Crystal & System & Theory & Remark & ΔE vs. N(ads) [eV] \\
\hline
Si-terminated ZrSi$_2$(021) with subsurface interstitial N & axes c < a < b, the most weakly bound atom of an adsorbed layer of 9.8 N atoms/nm² (6 per cell), with the others left on the surface, most stable site up to 2.58 Å deep & rev-vdW-DF2 & this method missed its lab check on pure metals; the layer reconstructs the surface, and other reconstructions may be lower; metastable, as a structure with one of the layer's atoms under the surface lies lower & 0.10 \\